DFT results

We ran PBEsol on Na3Mn2SbO6 (C2/m, No. 12) and found that its largest spin moment on one atom is 4.237 μB.

We ran HSE06 on a (11-20)-oriented surface of KIrF6 (R-3m, No. 166) (7.6 Å thin film) and found that its ionization potential is 8.59 eV.

When Mn2Pd3 (I4/mmm, No. 139) is calculated with r2SCAN (remark: not the ground state), the density of states within about 0.2 eV of the Fermi level is 0.349 states/eV per atom, the spin polarisation near the Fermi level is -33.80 % and the largest spin moment on one atom is 4.217 μB. In the lab, Mn0.80Pd1.20 (alloy, CuAuI type, P4/mmm) shows an ordered moment of 4.2 μB (for Mn, 298 K, neutron diffraction).

When the (001) surface of Ti4Nb3 (I4/mmm) (11.1 Å film) is calculated with PBEsol, the work function is 3.84 eV.

We ran r2SCAN on a (010)-oriented surface of Ba2InPbP (P21/m, No. 11) (9.5 Å thin film) (remark: doubtful: the gap is so narrow that the bands may be crossed or inverted) and found that its computed band gap is 0.11 eV.

When the neutral Zr vacancy (8-fold site) in ScZr3Sn2 (P-4m2, No. 115) (simulation box of 24 atoms) is calculated with HSE06, the density of states within about 0.4 eV of the Fermi level is 0.633 states/eV per atom.

We ran LDA on the (001) surface of NaCdAs (Pnma) (16.0 Å film) (remark: doubtful: it includes the strain energy of another functional's geometry) and found that its surface energy is 0.64 J/m².

We ran r²SCAN+D3(BJ)-ATM on Ga at the Hg position (site 3 of 3) in Cd3Hg3S5Te (P3m1, No. 156) (1 of 9 replaced) (remark: doubtful) and found that its net spin moment of the cell is 0.333 μB and its largest spin moment on one atom is 0.028 μB.

We ran r2SCAN on RuCo4Si5 (P4/mmm, No. 123) and found that its bulk modulus is 256 GPa.

When a (11-20)-oriented surface of Ba2IrNiZn6 (R-3m, No. 166) (13.2 Å thin film) is calculated with optB88-vdW (remark: doubtful: it includes the strain energy of another functional's geometry), the surface energy is 1.30 J/m².

We ran r²SCAN+rVV10 on Cd at the Fe position in Heusler FeCo2Ga (1 of 8 replaced) and found that its density of states within about 0.4 eV of the Fermi level is 0.531 states/eV per atom, its spin polarisation near the Fermi level is -30.18 %, its net spin moment of the cell is 38.11 μB and its largest spin moment on one atom is 2.982 μB.

We ran optB86b-vdW+U on Zn at the Cd position (site 3 of 3) in Cd3AsI3 (Pm, No. 6) (1 of 12 replaced) and found that its computed widest gap near the Fermi level is 0.976 eV and its computed gap between filled and empty levels is 0.976 eV.

We ran r2SCAN on GeSiCSn (Pmm2) and found that its density of states within about 0.2 eV of the Fermi level is 0.146 states/eV per atom.

We ran WC on a neutral Mg interstitial in Mg5Cd3S8 (P-4, No. 81) (relative to the pure elements, supercell of 32 atoms) (remark: doubtful: it includes the strain energy of another functional's geometry) and found that its defect formation energy is 1.99 eV.

When the (100) surface of BaMg2Sn2 (P4/nmm) (9.7 Å film) is calculated with BEEF-vdW, the density of states within about 0.2 eV of the Fermi level is 0.320 states/eV per atom.

We ran TM on Zr3Co2Au (P4/mmm) and found that its net moment is 0.38 μB per atom.